DFT results

Task: estimate the rev-vdW-DF2 result for the band of the wag of CH2 bonded to C and N (2 modes per cell) at the reacting site after the step O-H* + SiMe3(NC4H8) → O-SiMe2(NC4H8)* + CH4 on amorphous SiO2 with 4.1 OH per nm² (1.5 nm² cell) (remark: such values missed their lab check in r2SCAN+rVV10; one small patch, and a learned potential made the glass; the product may have lower forms).
Answer: harmonic vibrational frequency (intensity-weighted average) 1318 cm^-1

Task: estimate the GGA-PBEsol result for the band of the bend of SiH bonded to Ge and two Si (2 modes per cell) at the reacting site after the step SiHCl3(g) → SiCl3* + H* (at the two atoms of one dimer (bare Si and bare Ge)) on bare Si(001) slab with the (2×1) reconstruction (2.4 nm² cell) (remark: the product may have lower forms).
Answer: harmonic vibrational frequency (intensity-weighted average) 580 cm^-1

Q: What does rev-vdW-DF2 give for the band of the O-H stretch of hydrogen-bonded OH bonded to two Hf (the higher in wavenumber of 2 such; one mode per cell) at the reacting site after the step N-H* + HfCl4 → N-HfCl3* + HCl on amine-functionalized monoclinic HfO2(001) (3.8 bridging NH2 per nm², 3.8 bridging OH per nm²) (1.1 nm² cell) (remark: such values missed their lab check in r2SCAN+rVV10; the product may have lower forms)?
A: The harmonic normal-mode frequency is 2763 cm^-1.

Q: What does r²SCAN+rVV10 give for the band of the scissor of NH2 bonded to Hf and Si (3 modes per cell) at the reacting site before the step N-HfCl3* + N2H4 → N-HfCl2(NHNH2)* + HCl (earlier: HfCl4 binds at N-H and loses Cl as HCl) on β-Si3N4(0001) with 6.0 NH2/nm² and 6.0 NH/nm² (1.5 nm² cell) (remark: such values missed their lab check in r2SCAN+rVV10)?
A: The harmonic vibrational frequency (intensity-weighted average) is 1564 cm^-1 and the harmonic band position after H → D exchange is 1156 cm^-1.

Q: What does rev-vdW-DF2 give for the band of the rock of CH3 bonded to Si (mixed with the antisymmetric Si-C stretch of CH3 bonded to Si; the 3rd highest in wavenumber of 3 such; 2 modes per cell) at the reacting site before the step O-SiMe3* + TiCl4 → O-TiCl3* + SiMe3Cl (earlier: SiMe3(NMe2) binds at O-H and loses NMe2 as HNMe2) on hydroxylated α-Al2O3(0001), with 15.3 bridging OH per nm² (1.4 nm² cell) (remark: such values missed their lab check in r2SCAN+rVV10)?
A: The harmonic vibrational frequency (intensity-weighted average) is 645 cm^-1.

Q: What does r²SCAN+rVV10 give for the band of the in-plane vibration of H bonded to three Mo (mixed with the up-and-down vibration of H bonded to three Mo; the higher in wavenumber of 2 such; 2 modes per cell) at the reacting site after the step H2 → H* + H* (H2 dissociates at a bond to H) on Mo(110), with half a layer of O in threefold hollows (2×1) (1.1 nm² cell) (remark: such values missed their lab check in r2SCAN+rVV10; the product may have lower forms)?
A: The harmonic vibrational frequency (intensity-weighted average) is 845 cm^-1 and the harmonic band position after H → D exchange is 601 cm^-1.

Task: estimate the r²SCAN+rVV10 result for a gain peak (mostly the bend of OH bonded to Ga and In; the lower in wavenumber of 2 such) in the infrared difference spectrum (after less before, reacting groups only, field normal to the surface, 20 cm-1 line width) of the step O-H* + O-WF5* → (O)2WF4* + HF (earlier: WF6 binds at O-H and loses F as HF) on amorphous InGaZnO4 surface model (OH coverage = 6.9 nm⁻²) (1.2 nm² cell) (remark: such values missed their lab check in r2SCAN+rVV10; one small patch, and a learned potential made the glass; the product may have lower forms).
Answer: harmonic normal-mode frequency 1063 cm^-1

Task: estimate the GGA-PBEsol result for the band of the skeletal bend at N bonded to two C and two Ru (mixed with the symmetric Ru-N stretch of N bonded to two C and two Ru; the higher in wavenumber of 2 such; one mode per cell) at the reacting site after the step Hf(NMe2)4 → Hf(NMe2)3* + NMe2* on Ru(0001), with a quarter layer of O in hcp hollows (2×2) (1.0 nm² cell) (remark: such values missed their lab check in r2SCAN+rVV10; the product may have lower forms).
Answer: harmonic normal-mode frequency 540 cm^-1